## orthorhombic FeMo2 in Fmmm
GGA-PBEsol results
remark: doubtful: the cells may differ in a second way, such as a distortion that only some of them made, so their differences needn't come from the stated change
cell parameter a: 3.527 Å
lattice parameter b: 3.951 Å
cell parameter along the c axis: 11.65 Å
ρ: 10.14 g/cm^3
average nearest-neighbor distance: 2.497 Å
average distance from Mo to its 8 nearest neighbors: 2.611 Å

## tetragonal Se4Ti5 in I4/m, W replacing Ti (W_{Ti}) (7-fold site), substitution level 1/15
GGA-PBEsol results
density of electronic states g(E) within roughly 0.4 eV on either side of the Fermi level: 0.646 states/eV per atom

## Ba2Sr2Ga12AlIn3 in I4mm
GGA-PBEsol results
E_mix (ref. BaSrGa6Al2 and BaSrGa6In2, both P4mm): 0.398 meV atom⁻¹

## monoclinic Ir3Ni4PtSi8 in Pm, neutral Ni interstitial (Ni_{i}), 32-atom supercell
OFR2 results
density of electronic states g(E) within roughly 0.4 eV on either side of the Fermi level: 0.251 states/eV per atom

## rhombohedral InNTi2 in R3m
r2SCAN+SOC results
remark: doubtful: it includes the strain energy of another functional's geometry
ΔEf: -1.20 eV/atom

## TiNb2Ge6 in C222
r2SCAN+SOC results
ΔEf: -0.36 eV/atom

## Zr3MoSi2 in Pmc21, Mn substituting for Mo, 1 in 4
HSE results
remark: doubtful: it includes the strain energy of another functional's geometry
energy of substitution: 0.89 eV

## La3HfBi5 in P63/mcm, Sr substituting for La, 1 in 12
r²SCAN results
energy of substitution: 0.55 eV

## α-NaO3V in C2/c
r²SCAN results
ΔEf: -2.50 eV/atom
measured: formation enthalpy = -1145.8 kJ/mol (298 K)

## (110)-oriented rock-salt ScSe surface in Fm-3m, 9.5 Å thick film
r²SCAN results
average nearest-neighbor distance: 2.646 Å
slab thickness between the outermost nuclei: 7.978 Å
shortest interatomic distance d_min: 2.563 Å

## rhombohedral SiTe in R-3m, Al replacing Si (Al_{Si}), substitution level 1/14
SevenNet-l3i5 (machine-learned potential) results
remark: doubtful: it includes the strain energy of another functional's geometry
energy of substitution: -0.86 eV

## (100)-oriented orthorhombic AgF8GaNi2 surface in Cmmm, 10.0 Å thick film
r2SCAN+rVV10 results
maximum site-projected spin moment: 1.766 μB

## (010)-oriented orthorhombic Al2As3B3Sb2 surface in Imm2, 7.5 Å thick film
r2SCAN+D3(BJ) results
remark: doubtful: the cells may differ in a second way, such as a distortion that only some of them made, so their differences needn't come from the stated change
vacuum work function: 4.44 eV

## monoclinic AsBaPSb in Cm
r²SCAN results
cell volume per atom: 30.0 Å³/atom

## HfPt3Se5Te3 in P3m1
r2SCAN+D3(BJ) results
cell parameter a: 3.818 Å
cell parameter along the c axis: 22.35 Å

## tetragonal Co5FeNi2 in I4/mmm
MACE-MPA-0 (machine-learned potential) results
ΔEf: 0.02 eV/atom

## monoclinic MgO5Ti2 in C2/c, Bi replacing Ti (Bi_{Ti}), substitution level 1/12
r2SCAN50 results
remark: doubtful
computed largest spacing between adjacent energy levels near the Fermi level: 3.925 eV
measured: undoped MgO5Ti2 (Cmcm): band gap = 3.6 eV (298 K)

## (010)-oriented monoclinic In5Se surface in Cm, 7.7 Å thick film
r²SCAN results
remark: doubtful: the cells may differ in a second way, such as a distortion that only some of them made, so their differences needn't come from the stated change
vacuum work function: 4.13 eV

## (11-20)-oriented trigonal Al2As3In2P surface in P3m1, 4.1 Å thick film
r²SCAN results
ionisation energy: 5.80 eV

## monoclinic CoMn2OS5 in Cm
r2SCAN+rVV10 results
ΔEf: -0.81 eV/atom

## orthorhombic BiMg5Y6 in Immm, neutral Y-site vacancy (V_{Y}) (next to 1 Bi, 7 Mg and 6 Y), 24-atom supercell
r²SCAN results
greatest distance moved by any host atom: 0.476 Å

## Pd3Ag2Al in C2/m
TM results
density of electronic states g(E) within roughly 0.4 eV on either side of the Fermi level: 0.271 states/eV per atom

## TiSn3S2Se6 in P3m1, Sc substituting for Ti, 1 in 4
r2SCAN+rVV10 results
remark: doubtful: the moment doesn't fit the electron count, so bands are partly filled on this k-mesh
total spin moment per cell: 0.556 μB
maximum site-projected spin moment: 0.054 μB

## monoclinic BrCuI2 in P21/m
GGA-PBEsol results
elastic Debye temperature θD: 139.5 K

## Ga5AlN2P4 in Cm, neutral P-on-Ga antisite (site 5 of 5), 36-atom cell, from the pure elements
GGA-PBEsol results
defect formation energy: 1.96 eV

## tetragonal ordered In0.4Al0.6P in I-4m2, neutral P-site vacancy (V_{P}) (next to 2 Al and 2 In), relative to the pure elements, supercell of 30 atoms
PET-MAD-S 1.6 (machine-learned potential) results
defect formation energy: 3.20 eV

## (11-20)-oriented rhombohedral DyO2Rb surface in R-3m, 3.5 Å thick film
GGA-PBEsol results
maximum site-projected spin moment: 4.770 μB

## CuTa, film, in (101) orientation,, film thickness ~10 Å, {221}-oriented with respect to the parent cubic axes
HSE results
vacuum work function: 4.52 eV

## chalcopyrite As2SnZn
LDA+U results
computed energy separation between the highest filled and lowest empty states: 0.024 eV

## tetragonal Cu8Sb in I4/mmm, neutral Cu-site vacancy (V_{Cu}) (next to 11 Cu and 1 Sb), 27-atom supercell
DFT-LDA results
density of electronic states g(E) within roughly 0.4 eV on either side of the Fermi level: 0.294 states/eV per atom

## orthorhombic C16Ca5Mg3 in Fmmm
PET-OMAD-S (machine-learned potential) results
remark: doubtful: the cell and its end members may not have kept one structure
E_mix (ref. MgC2 and CaC2, both P42/mnm): 11.75 meV atom⁻¹

## orthorhombic CoSi2Zr in Immm, Nb replacing Zr (Nb_{Zr}) (14-fold site), substitution level 1/8
r²SCAN results
energy of substitution: 1.72 eV